Within TM, HfTeH2 (space group R-3m) (remark: doubtful: it includes the strain energy of another functional's geometry) is found to have a formation energy of -0.6 eV per atom.

BeOsSi (space group I4mm) was studied in MACE-MPA-0 (machine-learned potential), where its formation energy equals -0.5 eV per atom.

Within DFT (PBEsol), potassium tin phosphide (KSnP) (space group R3m) is found to have a formation energy of -0.4 eV per atom.

Within optPBE-vdW, CuAg intermetallic (space group P-3m1) is found to have a formation energy of 0.1 eV per atom.

Within SevenNet-l3i5 (machine-learned potential), Nb2TiMo4 (space group R3m) is found to have a formation energy of -0.1 eV per atom.

Within SevenNet-0 (machine-learned potential), TiNi4Cu intermetallic (space group F-43m) is found to have a formation energy of -0.2 eV per atom.

Within MACE-MPA-0 (machine-learned potential), In3GaSbAs3 (space group R3m) is found to have a formation energy of -0.2 eV per atom.

Zn3SnS2Se2 (space group Cmmm) was studied in DFT (PBEsol), where its formation energy equals -0.4 eV per atom.

Within HSE06 hybrid DFT, sodium copper carbide (NaCuC2) (space group P4/mmm) is found to have a formation energy of 0.3 eV per atom.

zirconium vanadium nickel silicide (ZrVNiSi3) (space group Amm2) was studied in DFT (PBEsol), where its formation energy equals -0.6 eV per atom.

Within r2SCAN+D3(BJ), scandium indium nitride (Sc5InN6) (space group P2/m) (remark: doubtful: it includes the strain energy of another functional's geometry) is found to have a formation energy of -1.9 eV per atom.

Within MACE-MPA-0 (machine-learned potential), CaMg2As2O8 (space group P-3) is found to have a formation energy of -2.3 eV per atom.

Within DFT-LDA, SiBiSe3 (space group P-31m) is found to have a formation energy of -0.4 eV per atom.

Within r2SCAN+rVV10, Sc2Si2Se7 (space group C2/m) is found to have a formation energy of -0.9 eV per atom.

K2NaLiZn2Te4 (space group C222) was studied in DFT-LDA, where its formation energy equals -0.8 eV per atom.

Within DFT (PBEsol), Hf2Sn intermetallic (space group I4/mmm) is found to have a formation energy of -0.4 eV per atom.

Within HSE06 hybrid DFT, sodium beryllium arsenide (NaBeAs) (space group P4/nmm) is found to have a formation energy of -0.5 eV per atom.

Within r2SCAN+D3(BJ), CsRb2TaPo4 (space group I-42m) is found to have a formation energy of -0.7 eV per atom.

AlSnSeS (space group Ima2) was studied in MACE-MPA-0 (machine-learned potential), where its formation energy equals -0.7 eV per atom.

scandium indium aluminum nitride (Sc2InAlN4) (space group C2/m) was studied in PET-OMAD-S+D3(BJ) (machine-learned potential), where its formation energy equals -1.4 eV per atom.

Within MS0, magnesium beryllium oxide (Mg3BeO4) (space group Cm) is found to have a formation energy of -2.8 eV per atom.

Cu2MgSiS2Te2 (space group Fmm2) was studied in DFT (PBEsol), where its formation energy equals -0.4 eV per atom.

vanadium selenide (V2Se3) (space group R-3c) was studied in HSE06 hybrid DFT (remark: not the ground state; doubtful), where its formation energy equals -0.7 eV per atom.

Within BLYP, PbAg2Se2 (space group P-3m1) is found to have a formation energy of -0.3 eV per atom.